Computed values

boron nitride (P63mc, No. 186), inversion domain boundary described by Holt's model, with (10-10) boundary plane, | r2SCAN meta-GGA | expansion normal to the fault: 0.072 Å
amorphous InZnO_x (In/Zn = 1/3), Zn atom (neighbours O at 2.02, 2.05, 2.06 and 2.24 Å; H at 1.76 Å; nearest metal Zn at 2.76 Å; 1.76 Å from the defect) at interstitial H (charge 0; as H on metal; nearest metals Zn at 1.7 Å, Zn at 1.8 Å, Zn at 2.5 Å, Zn at 2.8 Å and Zn at 2.8 Å) | HSE06 on r2SCAN geometries (remark: a learned potential made the glass; the structure isn't a minimum in HSE06; this form is never the stable one in HSE06) | net s spin on the atom (in its PAW sphere): -0.008 electrons | net p spin on the atom (in its PAW sphere): 0.023 electrons | net d spin on the atom (in its PAW sphere): 0.044 electrons
single Cu adatom at an A-type step on Cu(111) with Sb in every other edge site | transition-state theory on RPBE with r2SCAN+rVV10's prefactor (remark: the same calculation in r2SCAN+rVV10 missed its lab check on barriers; the adatom is metastable, as it's lower once it enters or rearranges the surface; the added element's arrangement is assumed) | rate per path of hopping on the terrace (25 °C): 7e+10 s⁻¹
bare amorphous InGaZnO4, C atom (bonded to 3 H and N; one of 8 alike) of intact adsorbed Hf(NMe2)4, coverage 0.86 per nm² | HSE06 ΔSCF on r2SCAN+rVV10 geometries (remark: its lab check passed, but had no case like this; one small patch, and a learned potential made the glass; partly dissociated, with a bond stretched by over 18%) | core-level C 1s binding energy (from the vacuum level of the adsorbate-free surface, calibrated to one measured line): 291.56 eV
disilicon dinitride oxide (Cmc21, No. 36), Pt substitutional on Si | HSE06 hybrid DFT (remark: spin-orbit coupling matters here, and is left out; less sure for a partly filled d or f shell; the host's gap may be too narrow) | transition level above valence band (+1/0): 1.05 eV | transition level below conduction band (+1/0): 5.54 eV | transition level above valence band (0/-1): 2.41 eV | transition level below conduction band (0/-1): 4.19 eV | transition level above valence band (-1/-2): 4.00 eV | transition level below conduction band (-1/-2): 2.60 eV
reaction Ru(chd)(CO)3* + O* → Ru(CO)3* + cyclo[CH(O)CH2CH2CHCHCH]* on Ru(0001) precovered with 7.5 O per nm², 1.59 nm² cell, chd: 1,3-cyclohexadiene | r2SCAN+rVV10//rev-vdW-DF2 (remark: the same calculation in rev-vdW-DF2 missed its lab check on clean surfaces' barriers; the barrier may be too high, as the path starts above the reactants' lowest state; only an estimate, as no saddle converged) | activation barrier from the separately adsorbed reactants: 3.71 eV
rutile TiO2 with 2 Ti replaced by Ga and 1 oxygen vacancy in a supercell of 16 formula units, most stable configuration found, cell and ions fully relaxed, Cm symmetry, ideal rutile axes (a ≤ b) | r2SCAN+rVV10 (remark: not checked against measurements) | lattice constant a: 4.583 Å | lattice constant b: 4.583 Å | lattice constant c: 2.958 Å | volume per formula unit: 31.06 Å³ | largest deviation of a cell angle from 90°: 0.9 degrees
polar o-ZrO2 with 25% of the cations replaced by Sn, zero pressure, single Zr24Sn8O64 SQS realization, lowest switching path found with all atoms free to move independently, 32 f.u. | r2SCAN+rVV10 | volume per cation site (at the transition state): 35.68 Å³ | calculated band gap (at the transition state): 4.33 eV
polar orthorhombic (Pca21) ZrO2 with Y on 6.25% of the cation sites and Ta on 6.25% of the cation sites, (001) film at -2% biaxial strain, one quasi-random Zr28Y2Ta2O64 cell, uniform polarization reversal with the polar and spacer layers swapping roles | DFT (PBEsol) (remark: the same calculation in r2SCAN+rVV10 missed its lab check; real films switch at far lower fields) | intrinsic coercive field from the path's steepest slope (forward): 9.6 MV/cm | intrinsic coercive field from the path's steepest slope (backward): 10.1 MV/cm
W(NtBu)2(NMe2)2 adsorbed on Si(110), with one H on each top Si atom, adsorbed without dissociation, 0.60/nm² | rev-vdW-DF2//r2SCAN+rVV10 (remark: not checked against measurements) | adsorption energy (negative if bound): -0.64 eV
gaseous MgBr(NH2), name: amidobromomagnesium | PBE0-D3(BJ)//ωB97X-D3(BJ) (remark: not checked against measurements) | vertical ionization energy: 9.01 eV | adiabatic ionization energy: 8.79 eV | vertical electron affinity: 0.29 eV | adiabatic electron affinity: 0.77 eV | anion vertical detachment energy: 1.48 eV
gaseous PdCp(NH2)⁻, doublet, rearranged, anion of: amido(cyclopentadienyl)palladium | ωB97X-D3(BJ) | zero-point energy: 2.874 eV
gas-phase reaction GeMe2F2 → GeMe2F + F | ωB97M(2)//PBE0-D3(BJ) | bond dissociation enthalpy at 298 K: 559.8 kJ/mol
AlMe2(OiPr) adsorbed on bare bixbyite In2O3(111), coverage 0.56 per nm², reacted: split into AlC4H10O (on In and O) and CH3 (on O), 1 Al-C bond opened | rev-vdW-DF2//r2SCAN+rVV10 (remark: not checked against measurements; electrons probably enter the slab's conduction band, so it's sensitive to the cell and method; counts from the monomer, though the vapour can be largely dimers; other products may be lower) | reactive adsorption energy from the gas (negative if exothermic): -3.46 eV
adsorbed AlH(CH3)Cl on Al/Co-terminated CoAl(110) | rev-vdW-DF2 (remark: this method missed its lab check on binding energies; some starts fell apart, so it may be short-lived) | harmonic free energy of adsorption at 10 Pa (200 °C): -1.42 eV | harmonic free energy of adsorption at 10 Pa (300 °C): -1.16 eV | harmonic free energy of adsorption at 10 Pa (400 °C): -0.90 eV
Li-Au-Ga compound Li2AuGa (F-43m, No. 216), at the r2SCAN equilibrium geometry | HSE06 hybrid DFT | mean Fermi velocity: 12.5 ×10⁵ m/s
otherwise H-passivated 4H-SiC(0001) surface with bilayer-high steps, reaction CH3* + H* → CH4(g) (recombinative desorption) at an atom of a step's edge and the lower terrace's nearest (C-CH3 and Si-H), periodic surface cell, 2.62 nm² | HSE06-D3(BJ)//r2SCAN+rVV10 (remark: not checked against measurements; a state with two lone dangling bonds may have a lower, spin-polarized form) | reaction energy (to the separated products): 2.73 eV | reaction energy (to the adsorbed products, before desorption): 2.54 eV | desorption energy of the gaseous product: 0.19 eV
atomic P adsorbate on the Si termination of PtSi(011) (b < a < c) | rev-vdW-DF2 | shortest bond from adsorbate P to surface Si: 2.22 Å | shortest bond from adsorbate P to surface Pt: 2.47 Å
zinc-blende ZnSe (F-43m), P on Zn's site | HSE06 hybrid DFT | emission width at 300 K (hole capture at charge 0): 0.51 eV
polar orthorhombic (Pca21) ZrO2 with Al on 6.25% of the cation sites, Si on 3.12% of the cation sites and compensating vacancies on 1.56% of the O sites, stress-free, one quasi-random Zr29Al2SiO63 cell, single domain, axis 1 the long one and 3 along the polarization as counted from fluorite | r2SCAN+rVV10 (remark: the polar phase is strongly distorted) | clamped-ion piezoelectric constant e33: 0.47 C/m² | internal-strain part of the piezoelectric constant e33: -1.88 C/m² | clamped-ion elastic constant C33: 447 GPa
MoSi2 (I4/mmm), free-standing 0.68 nm thick (110) film, 3 atomic layers, with 5.6 O atoms/nm² adsorbed in an ordered layer on the top face | r2SCAN meta-GGA (remark: this method missed its lab check on elements' work functions) | work function (mean of the top and bottom faces): 4.40 eV
phosphosilicate glass with one P to eight Si (modelled as Si32P4O74), one NH3 molecule, at one cell's lowest site, centred 2.41 Å from the nearest atom of the undisturbed glass, closest contact H to O 1.80 Å, at rest | r2SCAN+rVV10 (remark: the glass is a bond-switching model) | harmonic wavenumber of the guest with the glass held still (highest mode): 3540 cm-1 | harmonic wavenumber of the guest with the glass held still (2nd highest mode): 3480 cm-1 | harmonic wavenumber of the guest with the glass held still (3rd highest mode): 3280 cm-1 | harmonic wavenumber of the guest with the glass held still (4th highest mode): 1660 cm-1 | harmonic wavenumber of the guest with the glass held still (5th highest mode): 1620 cm-1 | harmonic wavenumber of the guest with the glass held still (6th highest mode): 1370 cm-1
O interstitial in amorphous Ga-Zn-O (Ga:Zn = 2:1), charge 0, as a peroxide ion, with O bonded to Zn at 1.94 Å, Ga at 2.20 Å, and O bonded to Ga at 1.90 Å, Zn at 2.00 Å | r2SCAN meta-GGA (remark: a learned potential made the glass) | O-O bond length: 1.488 Å | highest harmonic wavenumber of the defect's atoms, with the host held: 880 cm-1 | mean Bader charge of that O: -0.71 e
germanium-I, H interstitial, most stable geometry for each charge state | r2SCAN meta-GGA | lowest principal value of the elastic dipole (positive if it expands the crystal) (charge -1, Fermi level at the valence band top): 1.8 eV | middle principal value of the elastic dipole (positive if it expands the crystal) (charge -1, Fermi level at the valence band top): 2.1 eV | highest principal value of the elastic dipole (positive if it expands the crystal) (charge -1, Fermi level at the valence band top): 2.1 eV
C3≡Si• dangling bond near the SiO2/4H-SiC(11-20) interface, 0.8 Å into the 4H-SiC from interface 2, total charge +1, reaction: Si-H + H in a bond of the channel → bare Si + H2 | r2SCAN + harmonic transition-state theory (remark: one path at one site in one model; an end point may not be fully relaxed; a higher saddle may be missing; more than one step, with one saddle converged; only H's modes are counted; no tunnelling; the same calculation in HSE06 missed its lab check) | kinetic isotope effect on the reverse rate, hydrogen over deuterium (at 125 °C): 1.3 | kinetic isotope effect on the reverse rate, hydrogen over deuterium (at 400 °C): 1.4
a shorted capacitor of wurtzite Al0.67Sc0.33N (0001) between Pt(111) electrodes, 16 cation planes thick, ordered alloy with zigzag chains of the rarer cation, fcc Pt strained to fit the film, abrupt single-domain model | PBEsol on r2SCAN+rVV10 geometries (remark: the same calculation in r2SCAN+rVV10 missed its lab check; includes any change in the interface's bonding) | change in the electron barrier on polarization switching (pointing away from the electrode minus toward it): -0.31 eV
amorphous phase of In-Ga-Zn-O with 1:3:2 cation stoichiometry, H atom (neighbours Zn at 1.60 Å (which has 4 O); nearest O at 2.52 and 2.56 Å) with the most spin in its sphere at interstitial H (charge 0; as H on metal; nearest metals Zn at 1.6 Å, Ga at 2.5 Å, Zn at 2.8 Å, Ga at 3.0 Å and In at 3.2 Å) | r2SCAN meta-GGA (remark: a learned potential made the glass; the structure isn't a minimum in HSE06; this form is never the stable one in HSE06) | isotropic ¹H hyperfine coupling: 801 MHz | principal ¹H hyperfine value (smallest in size): 800 MHz | principal ¹H hyperfine value (middle in size): 801 MHz | principal ¹H hyperfine value (largest in size): 803 MHz
Ir(CH2CHCH2)3* → Ir(CH2CHCH2)2(CH2CHCH)* + H* on Ir(211) | harmonic transition-state theory on RPBE//rev-vdW-DF2 | log10 of the forward rate constant in s⁻¹ (200 °C): 12.4 | log10 of the forward rate constant in s⁻¹ (300 °C): 12.5 | log10 of the forward rate constant in s⁻¹ (400 °C): 12.7 | log10 of the backward rate constant in s⁻¹ (300 °C, per site at unit coverages): 5.9 | log10 of the reaction probability per collision from the gas (300 °C): 0.0
adsorbed CH3N on Rh(111) | RPBE//rev-vdW-DF2 (remark: the same calculation in rev-vdW-DF2 missed its lab check) | formation energy (against CH4(g), NH3(g) and H2(g)): 1.15 eV
monoclinic (P21/c) HfO2 with La on 6.25% of the cation sites and Ta on 6.25% of the cation sites, clamped to the polar phase's (001) plane at -2% biaxial strain, in its own lowest orientation, one quasi-random Hf28La2Ta2O64 cell | HSE06 on r2SCAN+rVV10 geometries (remark: not checked against measurements) | calculated band gap (counting any defect levels): 5.21 eV
gas-phase reaction GaMe2(nPr) → GaMe2 + nPr | PBE0-D3(BJ) (remark: not checked against measurements) | bond dissociation enthalpy at 298 K: 287.6 kJ/mol | reaction entropy at 298 K and 1 bar: 179 J/(mol K)
amorphous GaZnO_x (Ga/Zn = 1/1), Zn atom (bonded to 4 O at 1.89 to 2.12 Å), quenched structure 2, no defects | r2SCAN with semicore states (remark: such values missed their lab check; a learned potential made the glass) | quadrupole coupling C_Q of ⁶⁷Zn: -18.3 MHz